{"compound": "the reaction cyclo[C(CH2)CHCHCHCH]* + O* → cyclo[C(CH)CHCHCHCH]* + OH* on Ir(100)", "method": "harmonic transition-state theory on r2SCAN+rVV10//rev-vdW-DF2", "remark": "the same calculation in rev-vdW-DF2 missed its lab check on barriers", "log10 of the forward rate constant in s⁻¹ (200 °C, per site at unit coverages)": 0.4, "log10 of the forward rate constant in s⁻¹ (300 °C, per site at unit coverages)": 2.5, "log10 of the forward rate constant in s⁻¹ (400 °C, per site at unit coverages)": 4.1, "log10 of the backward rate constant in s⁻¹ (300 °C, per site at unit coverages)": 2.6}
{"compound": "reaction of adsorbed Cp with adsorbed atomic O to form adsorbed cyclo[CCHCHCHCH] and adsorbed OH on Rh(100)", "method": "harmonic transition-state theory on RPBE//rev-vdW-DF2", "log10 of the forward rate constant in s⁻¹ (200 °C, per site at unit coverages)": -0.3, "log10 of the forward rate constant in s⁻¹ (300 °C, per site at unit coverages)": 1.8, "log10 of the forward rate constant in s⁻¹ (400 °C, per site at unit coverages)": 3.4, "log10 of the backward rate constant in s⁻¹ (300 °C, per site at unit coverages)": 8.1}